With DD-PBE0 on HSE06 geometries, we obtain for Ga incorporated on the Si sublattice ($\mathrm{Ga_{Si}}$) in 3C-SiC (space group F$\bar{4}$3m, No. 216) (3C polytype, charge 0, spin 1/2, about C3v symmetry, nucleus: C with 3 Si at 1.85 to 1.87 Å and 1 Ga at 1.98 Å, 3.29 Å from the atom with the most spin, mean of 3 alike) a ¹³C Fermi contact term a of 2.05 MHz, an axial component b of the carbon-13 hyperfine tensor (A∥ = a + 2b) of 5.25 MHz and a net spin within the atom's Voronoi cell of 0.047 electrons. With PBEsol on HSE06 geometries, we obtain for the complex formed by a substitutional B dopant and a substitutional Mg dopant ($\mathrm{B_{C}}$–$\mathrm{Mg_{C}}$) in diamond (C) (charge 0, spin 1/2, about Cs symmetry, nucleus: C with 4 C at 1.53 to 1.55 Å, 2.33 Å from the atom with the most spin) a ¹³C Fermi contact term a of 21.5 MHz, an axial component b of the carbon-13 hyperfine tensor (A∥ = a + 2b) of 4.22 MHz and a net spin within the atom's Voronoi cell of 0.032 electrons.